crystal; symmetry; case; method; remark; result
ScGaAl2N4; Pm; -0.5% biaxial strain in the (100) plane; PBEsol on HSE06 bands with spin–orbit coupling; -; "electron mobility averaged over all directions at 300 K 568.9 cm²/(V s); average electron mobility in the strained plane at 300 K 694.9 cm²/(V s); electron mobility μ_⊥ (perpendicular to the strained plane, T = 300 K) 316.9 cm²/(V s)"
InN4ScY2; Cmmm; -; PBEsol on HSE06 bands with spin–orbit coupling; doubtful; "electron mobility averaged over all directions at 300 K 261.4 cm²/(V s); electron mobility μ_e in the loading direction at T = 300 K 99.43 cm²/(V s); average electron mobility perpendicular to the stress at 300 K 342.4 cm²/(V s)"
CsLiS; R-3m; -; PBEsol on HSE06 bands with spin–orbit coupling; -; "electron mobility averaged over all directions at 300 K 31.22 cm²/(V s); electron mobility perpendicular to the c axis at 300 K 33.36 cm²/(V s); mobility of electrons parallel to the c axis at T = 300 K 26.93 cm²/(V s)"
ZrGeO4; Cmmm; -; PBEsol on HSE06 bands with spin–orbit coupling; -; "electron mobility averaged over all directions at 300 K 196.6 cm²/(V s); electron mobility μ_e in the loading direction at T = 300 K 199.0 cm²/(V s); average electron mobility perpendicular to the stress at 300 K 195.4 cm²/(V s)"
Mg3O4Zn; Pm-3m; -3% uniaxial strain along [111]; PBEsol on HSE06 bands with spin–orbit coupling; -; "electron mobility averaged over all directions at 300 K 331.9 cm²/(V s); electron mobility μ_e in the loading direction at T = 300 K 323.2 cm²/(V s); average electron mobility perpendicular to the stress at 300 K 336.3 cm²/(V s)"
InBN2; P-4m2; at 4.5 GPa; PBEsol on HSE06 bands with spin–orbit coupling; -; "electron mobility averaged over all directions at 300 K 685.7 cm²/(V s); electron mobility perpendicular to the c axis at 300 K 693.4 cm²/(V s); mobility of electrons parallel to the c axis at T = 300 K 670.4 cm²/(V s); direction-averaged hole drift mobility at 300 K 86.92 cm²/(V s); μ_h (⊥ c, 300 K) 88.15 cm²/(V s); hole drift mobility μ_p (∥ c, T = 300 K) 84.46 cm²/(V s)"
AsGaHRb; P3m1; -; PBEsol on HSE06 bands with spin–orbit coupling; -; "electron mobility averaged over all directions at 300 K 818.7 cm²/(V s); electron mobility perpendicular to the c axis at 300 K 1110 cm²/(V s); mobility of electrons parallel to the c axis at T = 300 K 235.3 cm²/(V s); direction-averaged hole drift mobility at 300 K 88.60 cm²/(V s); μ_h (⊥ c, 300 K) 132.3 cm²/(V s); hole drift mobility μ_p (∥ c, T = 300 K) 1.292 cm²/(V s)"
AlIrTiZn; F-43m; -1% uniaxial strain along [111]; PBEsol on HSE06 bands with spin–orbit coupling; -; "electron mobility averaged over all directions at 300 K 33.02 cm²/(V s); electron mobility μ_e in the loading direction at T = 300 K 33.27 cm²/(V s); average electron mobility perpendicular to the stress at 300 K 32.89 cm²/(V s); direction-averaged hole drift mobility at 300 K 96.90 cm²/(V s); hole mobility along the stress direction at 300 K 102.0 cm²/(V s); average hole mobility perpendicular to the stress at 300 K 94.34 cm²/(V s)"
GeN4SiZn2; Pm; -; PBEsol on HSE06 bands with spin–orbit coupling; -; "electron mobility averaged over all directions at 300 K 571.2 cm²/(V s); direction-averaged hole drift mobility at 300 K 35.63 cm²/(V s)"
HgMg3O4; C2/m; -; PBEsol on HSE06 bands with spin–orbit coupling; -; electron mobility averaged over all directions at 300 K 161.6 cm²/(V s)
KZn2AlO4; I-42m; -; PBEsol on HSE06 bands with spin–orbit coupling; -; "electron mobility averaged over all directions at 300 K 134.6 cm²/(V s); electron mobility perpendicular to the c axis at 300 K 144.5 cm²/(V s); mobility of electrons parallel to the c axis at T = 300 K 114.8 cm²/(V s)"
silicon phosphide (SiP); R-3m; -; PBEsol on HSE06 bands with spin–orbit coupling; -; "electron mobility averaged over all directions at 300 K 197.6 cm²/(V s); electron mobility perpendicular to the c axis at 300 K 199.3 cm²/(V s); mobility of electrons parallel to the c axis at T = 300 K 194.4 cm²/(V s); average electron mobility in the strained plane at 300 K 199.3 cm²/(V s); electron mobility μ_⊥ (perpendicular to the strained plane, T = 300 K) 194.4 cm²/(V s)"